Simulation summary

zinc metagermanate ilmenite
functional: DD-r2SCANH with spin-orbit coupling
smallest vertical gap relative to the band gap E_g, both from DD-r2SCANH: 0.19 eV

Sr2MnZrO6 in #225
functional: r2SCAN+U
spontaneous magnetization: 0.00 T

Cu3Ga3Te4Se2 in C2
functional: phonons at Γ and the response to a field (r2SCAN+rVV10)
total (electronic + ionic) dielectric constant passed to AMSET: 13.1
effective polar phonon energy: 26 meV

Bi14MoO24 in #1
functional: r²SCAN
electron effective mass m*: 1.19 mₑ

spiroffite-type Co2Te3O8
functional: r2SCAN+U
crystal density: 5.46 g/cm3
formation energy with respect to competing phases: -25 meV per atom

La(CN2)F in Cmcm, temperature: 300, mass of: F, mass: 1.0
functional: Boltzmann equation in r2SCAN, with F's mass set to 1
average lattice thermal conductivity at 300 K (BTE, r2SCAN) with the atomic mass of one element changed: 6.05 W m-1 K-1
largest eigenvalue of κ_lat (r2SCAN, phonon BTE, T = 300 K, one element's mass altered): 6.59 W m-1 K-1
smallest principal component of the lattice thermal conductivity tensor at 300 K from the Boltzmann transport equation with r²SCAN and a modified mass for one element: 5.57 W m-1 K-1
κ_L,max/κ_L,min at 300 K (r²SCAN, BTE, mass of one element modified): 1.18
κ_lat (avg., isotopically pure, 300 K, r2SCAN-BTE, mass of one element modified): 6.05 W m-1 K-1
r²SCAN BTE mode-averaged phonon linewidth normalized by frequency at 300 K with mass substitution on one element: 2.06 %

Cd2Pt3O8 in #12
functional: r2SCAN+U
net spin moment: 0.0 Bohr magnetons per atom

Rh2TiSi in #139
functional: r²SCAN
current spin polarization P (majority minus minority): 0.00 %
ħω_p (minimum over directions): 1.95 eV
ħω_p (largest principal component): 4.60 eV
resistivity × mean free path (ρλ): 26.5 10⁻¹⁶ Ω m²
resistivity–mean free path product along the most favorable axis: 13.4 10⁻¹⁶ Ω m²
ρλ figure of merit along the least favorable axis: 51.7 10⁻¹⁶ Ω m²

BaPd2Sn in #62
functional: r2SCAN+rVV10
cell volume per atom: 24 Å³/atom

MgCdSn2P4 in #82
functional: r2SCAN+rVV10
cell volume per atom: 25 Å³/atom

gamma-iron(III) oxide-hydroxide in #36
functional: r2SCAN+U
elastic shear modulus: 51 GPa
Young modulus: 130 GPa

alpha-ThSi2-type lanthanum digermanide in #141
functional: r²SCAN
K_0: 69 GPa

InGaSe3 in #169
functional: HSE
calculated bandgap energy: 2.3 eV

BaAgGa6 in P4/mmm, (211) surface
functional: r²SCAN
surface energy γ: 0.8 J/m²

anti-CdI2-type ditantalum carbide
functional: anisotropic Eliashberg theory in r2SCAN
anisotropic Eliashberg T_c (r2SCAN): 0.0 K
experimental value: superconducting temperature 3.26 K

Ag2GaAlSe2S2 in C2
functional: HSE
cell volume per atom: 23 Å³/atom

MnGeO4 in #109
functional: HSE
highest zone-centre vibrational wavenumber from HSE06, excluding the LO shift: 841 cm^-1
maximum IR mode intensity calculated with HSE06: 1922 km/mol per formula unit
summed intensity of all IR-active modes per unit volume with the HSE06 hybrid functional: 127.63 km/mol per Å³
relative contribution of the most intense peak to the total infrared intensity at the HSE06 level: 27 %

Bi2TiO5 in Cmc21
functional: r²SCAN
conduction-band density of states effective mass: 0.59 mₑ
density of states effective mass of holes m_dh: 2.51 mₑ
smallest vertical gap to the next band up among states near the conduction band edge: 0.48 eV
smallest principal value of the conduction-band effective mass tensor: 0.46 mₑ
maximum directional electron effective mass: 0.89 mₑ
energy of the lowest opposite-spin conduction state above the conduction band minimum: 0.00 eV

InSbSe4 in #10, temperature: 900, bands: hse06, doping: 20
functional: Boltzmann transport in two models of scattering (r2SCAN's bands fitted to HSE06's, with spin-orbit coupling)
two-signed S(900 K): 0.0 μV/K

gallium antimonate (GaSbO4) in #65
functional: r²SCAN
crystal density: 6.56 g/cm3
formation energy with respect to competing phases: -99 meV per atom
cohesive energy per atom: 4.59 eV/atom
experimental value: GaSbO4 (tetragonal, P42/mnm): density 6.57 g/cm³

Zr21S8 in #87
functional: r²SCAN
net spin moment: 0.0 Bohr magnetons per atom

Gd5S7 in #12
functional: r2SCAN+rVV10
remark: the magnetic order is undecided
maximum local magnetic moment: 6.98 μB
spontaneous magnetization: 0.00 T
modulus of the electron spin polarization P(E_F): 0.00 %
magnetic energy difference ΔE = E_other − E_FM (lowest-energy other order): -9 meV per magnetic atom

Cu2CdSiSe3S in #8
functional: phonons at Γ and the response to a field (r2SCAN)
total (electronic + ionic) dielectric constant passed to AMSET: 10.7
effective polar phonon energy: 24 meV

Pb2ZrTiO6 in P4mm, face: (1 1 0)
functional: a search for surface states (r2SCAN)
remark: may differ on a face or cut of like energy
calculated total extent of surface states into the band gap: 0.00 eV
calculated extent of occupied surface states into the band gap: 0.00 eV
calculated energy depth to which empty surface states extend into the bandgap: 0.00 eV

Cu2TiAl in Fm-3m
functional: r2SCAN, for the best-conducting or the mean polarisation
remark: above a zero of ε1 at 0.92 eV that is too damped to count
lowest plasmon energy for the most conductive or the average polarisation: 15.44 eV

pyrite-type MgSe2, temperature: 300, mass of: Mg, mass: 60.0
functional: Boltzmann equation in r2SCAN, with Mg's mass set to 60
relative coherence contribution to the lattice thermal conductivity at 300 K (BTE, r2SCAN, one element's mass changed): 4.41 %
relative weight of four-phonon processes in the scattering of heat-conducting phonons at 300 K after changing the mass of one atomic species (r2SCAN Boltzmann transport): 8.0 %
phonon MFP at 50% κ_L accumulation at 300 K from the r2SCAN BTE with the atomic mass of one element modified: 32.5 nm
κ_ph,a (300 K, r2SCAN BTE, modified mass for one atomic species): 4.60 W m-1 K-1
phonon thermal conductivity along the b axis at T = 300 K from r²SCAN Boltzmann transport calculations with the mass of one atomic species modified: 4.60 W m-1 K-1
κ_L along c at 300 K (r2SCAN BTE, mass of one atomic species changed): 4.60 W m-1 K-1

Th2PbC in R-3m
functional: Eliashberg theory (on r2SCAN's linear response, with PBEsol's spin-orbit correction)
λ⟨ω²⟩ (r2SCAN, with any SOC correction): 243 meV²
r2SCAN logarithmically averaged phonon energy ħω_log, with the spin-orbit coupling correction if any: 8.0 meV

Pt5CdP in P4/mmm
functional: r²SCAN
intermediate principal plasma energy normalized to the largest: 1
solar absorptance of a flat surface: 38 %
luminous transmittance in daylight (10 nm film): 16 %
localized surface plasmon resonance quality factor −ε_1/ε_2 at 633 nm: 0.03
optical reflectivity at a wavelength of 633 nm: 61 %
reflectivity difference ΔR between polarisations at λ = 633 nm: 0 points

Sc2Cu5Ga3 in R-3m, (0001) surface
functional: r²SCAN
vacuum work function: 4.2 eV

Mg3HgO4 in #31
functional: BSE on r2SCAN
oxygen K-edge XANES linear dichroic signal: 1.43 Mb
BSE core-exciton binding energy of the first O K-edge peak: 0.5 eV

Si2Se in Cmcm
functional: r2SCAN+rVV10
remark: without scattering by electrons
κ_lat along the a axis at 300 K from the phonon Boltzmann equation in r2SCAN: 26.93 W m-1 K-1
lattice thermal conductivity along the b axis at 300 K (BTE, r2SCAN): 2.04 W m-1 K-1
κ_ph ∥ c (300 K, BTE, r2SCAN): 31.11 W m-1 K-1
average lattice thermal conductivity κ_L at 300 K without isotope scattering (Boltzmann transport equation, r2SCAN): 21.69 W m-1 K-1
largest principal value of the lattice thermal conductivity tensor at 300 K from r²SCAN with van der Waals interactions: 31.1 W m-1 K-1

Ba3MgRu2O9 in #194
functional: r²SCAN
maximum local magnetic moment: 1.40 μB
spontaneous magnetization: 0.00 T